Q: What does r2SCAN+rVV10 give for C12H10Br2FeN2O6 [P2_1/c, monoclinic]?
A: The shortest H–O bond length is 0.98 Å, the shortest H–C bond length is 1.08 Å, the shortest C–O bond length is 1.26 Å, the shortest N–C bond length is 1.34 Å, the C–C nearest-neighbor distance is 1.38 Å and the shortest C–Br bond length is 1.89 Å.

Task: estimate the r2SCAN+U result for TlSrUBr6 [P-31c, trigonal].
Answer: shortest U–Br bond length 2.93 Å, shortest Sr–Br bond length 3.05 Å and shortest Tl–Br bond length 3.35 Å

Task: estimate the r2SCAN+rVV10 result for InTa2Se4 [Imm2].
Answer: shortest Ta–Se bond length 2.58 Å and shortest In–Se bond length 3.09 Å

Task: estimate the DFT (r2SCAN) result for Rb3IrF8 [P6_3mc, hexagonal].
Answer: shortest Ir–F bond length 1.93 Å and shortest Rb–F bond length 2.80 Å

Task: estimate the DFT (r2SCAN) result for NaLa2PaN4 [Fmm2, orthorhombic].
Answer: shortest Pa–N bond length 2.20 Å, shortest Na–N bond length 2.52 Å and shortest La–N bond length 2.57 Å

Q: What does r2SCAN+rVV10 give for Ba6RhP2Br3 [C2/m, monoclinic]?
A: The shortest Ba–Rh bond length is 3.07 Å, the shortest Ba–P bond length is 3.16 Å and the shortest Ba–Br bond length is 3.46 Å.

Q: What does r2SCAN+rVV10 give for CsK2GaBr4 [Cmcm, orthorhombic]?
A: The shortest Ga–Br bond length is 2.83 Å, the shortest K–Br bond length is 3.20 Å and the shortest Cs–Br bond length is 3.57 Å.

Task: estimate the DFT (r2SCAN) result for ScZr2Co2 [P4/mbm, tetragonal].
Answer: shortest Zr–Co bond length 2.71 Å and shortest Sc–Co bond length 2.88 Å

Q: What does DFT (r2SCAN) give for ZrBeGe [P6_3/mmc, hexagonal]?
A: The shortest Be–Ge bond length is 2.18 Å and the shortest Zr–Be bond length is 2.85 Å.

Q: What does r2SCAN+rVV10 give for (NH4)3Zr2(SO4)F9·2H2O [C2/m, monoclinic]?
A: The shortest H–O bond length is 0.98 Å, the shortest N–H bond length is 1.02 Å, the shortest S–O bond length is 1.48 Å, the shortest H–F bond length is 1.79 Å and the shortest Zr–F bond length is 1.97 Å.

Task: estimate the DFT (r2SCAN) result for Y2W4Al3C3 [C2/c, monoclinic].
Answer: shortest W–C bond length 2.08 Å, shortest Y–C bond length 2.48 Å and Al–Al nearest-neighbor distance 2.75 Å

Q: What does DFT (r2SCAN) give for AlGeF5 [Immm, orthorhombic]?
A: The shortest Al–F bond length is 1.78 Å and the shortest Ge–F bond length is 2.13 Å.